Calculated properties

r2SCAN meta-GGA predicts that Pd3Cu2In2 (space group C2/m) has a magnitude of CQ(In) of 124 MHz and a highest zero-field quadrupole resonance frequency of the In nuclei of 20.7 MHz.
r2SCAN meta-GGA predicts that monoclinic BaIn2Ni2 (space group C2/m) has a magnitude of CQ(Ni) of 11.2 MHz, a highest zero-field quadrupole resonance frequency of the Ni nuclei of 5.67 MHz, an In-site Vzz of -11.6 ×10²¹ V/m², an asymmetry parameter of the electric field gradient at In of 0.66, a magnitude of CQ(In) of 217 MHz and a highest zero-field quadrupole resonance frequency of the In nuclei of 34.8 MHz.
r2SCAN meta-GGA predicts that ScAlGe (space group Cmcm) has a magnitude of CQ(Al) of 6.75 MHz, a highest zero-field quadrupole resonance frequency of the Al nuclei of 1.99 MHz, a Ge-site Vzz of 4.16 ×10²¹ V/m², an asymmetry parameter of the electric field gradient at Ge of 0.33, a magnitude of CQ(Ge) of 19.7 MHz and a highest zero-field quadrupole resonance frequency of the Ge nuclei of 3.26 MHz.
r2SCAN meta-GGA gives tetragonal Mn2NiZn (space group P4mm) a magnitude of CQ(Zn) of 5.16 MHz and a highest zero-field quadrupole resonance frequency of the Zn nuclei of 1.55 MHz.